| formula | system | functional | remark | result |
|---|---|---|---|---|
| clean m-ZrO2(-111) | C atom (bonded to N and 2 C; one of 2 alike) of intact adsorbed benzotriazole, coverage 0.75 × 10¹⁴ cm⁻² | PBEsol ΔSCF on r2SCAN+rVV10 geometries | its lab check passed, but had no case like this | C 1s binding energy (referenced to the vacuum level of the adsorbate-free surface, calibrated to one measured line) 291.79 eV |
| Si(100)(2×1) with 0.5 ML NH2 and 0.5 ML H paired on each dimer, with NH2 confined to one side of the row | C atom (bonded to 2 H, C and Al; one of 3 alike) of intact adsorbed AlEt3, coverage 0.85 × 10¹⁴ cm⁻² | HSE06 ΔSCF on r2SCAN+rVV10 geometries | its lab check passed, but had no case like this | C 1s binding energy (referenced to the vacuum level of the adsorbate-free surface, calibrated to one measured line) 287.28 eV |
| bare (0001) β-Si3N4 | C atom (in C12H9Co2O6; bonded to O and Co; C-O 1.23 Å, C-Co 1.66 Å) of reacted dicobalt hexacarbonyl tert-butylacetylene (split into C12H9Co2O6 (on N and Si) and H (on N)), coverage 0.67 × 10¹⁴ cm⁻² | HSE06 ΔSCF on r2SCAN+rVV10 geometries | its lab check passed, but had no case like this; the surface is metastable, as it has a lower form; other products may be lower; less sure, as electrons probably drifted into a level that the hole pulls down | C 1s binding energy (referenced to the vacuum level of the adsorbate-free surface, calibrated to one measured line) 292.08 eV |
| bare (0001)-oriented cobalt surface | C atom (bonded to 3 H and N; one of 2 alike) of intact adsorbed 1,3-dimethylimidazol-2-ylidene, coverage 1.19 × 10¹⁴ cm⁻² | PBEsol ΔSCF on r2SCAN+rVV10 geometries | its lab check passed, but had no case like this; the hole is probably overscreened in this small cell | C 1s binding energy (referenced to the Fermi level, calibrated to one measured line) 285.84 eV |
| bare Cu2O(111) | C atom (bonded to H, 2 C and Ru, and to Cu of the surface; one of 2 alike) of intact adsorbed Ru(EtCp)2, coverage 0.81 per nm² | HSE06 ΔSCF on r2SCAN+rVV10 geometries | its lab check passed, but had no case like this; another termination may be more stable; the surface is metastable, as it has a lower form | C 1s binding energy (referenced to the vacuum level of the adsorbate-free surface, calibrated to one measured line) 290.33 eV |
| hydroxylated (-111) face of monoclinic-phase HfO2 bearing 2.3 terminal and 2.3 bridging OH groups per square nanometer | C atom (in C11H19O2; bonded to O and 2 C; one of 2 alike) of reacted 2,2,6,6-tetramethyl-3,5-heptanedione (enol) (split into C11H19O2 (on Hf) and H (on O)), coverage 0.57 × 10¹⁴ cm⁻² | HSE06 ΔSCF on r2SCAN+rVV10 geometries | its lab check passed, but had no case like this; other products may be lower | C 1s binding energy (referenced to the vacuum level of the adsorbate-free surface, calibrated to one measured line) 292.12 eV |
| α-cristobalite SiO2(101) surface with 4.9 single silanol groups per nm² | C atom (in C10H10LaO3; bonded to H, O and 2 C; one of 2 alike) of the adsorbed product of the step O-La(C5H5)2* + O3 → O-La(C5H5)(C5H5O3)* (earlier: LaCp3 binds at O-H and loses Cp as CpH), coverage 0.61 × 10¹⁴ cm⁻² | r2SCAN ΔSCF on r2SCAN+rVV10 geometries | its lab check passed, but had no case like this; the product may have lower forms; less sure, as electrons probably drifted into a level that the hole pulls down | C 1s binding energy (referenced to the vacuum level of the adsorbate-free surface, calibrated to one measured line) 291.31 eV |
| amorphous Ta2O5 with 4.7 OH groups/nm² | C atom (in C4H10Al; bonded to 3 H and C; C-C 1.53 Å) of the adsorbed product of the step O-H* + AlEt3 → O-AlEt2* + C2H6, coverage 0.79 × 10¹⁴ cm⁻² | PBEsol ΔSCF on r2SCAN+rVV10 geometries | its lab check passed, but had no case like this; one small patch, and a learned potential made the glass; the surface is metastable, as it has a lower form; the product may have lower forms | C 1s binding energy (referenced to the vacuum level of the adsorbate-free surface, calibrated to one measured line) 289.20 eV |